Simulation summary

Formula	Space group	System	Theory	Result
intermetallic Ca6Mg2CuAg3	I4mm, tetragonal	-	PBEsol	formation energy -0.2 eV per atom
CsMg4PAs2	P4/mmm	at 4.5 GPa	vdW-DF-cx	theoretical smallest direct gap 0.972 eV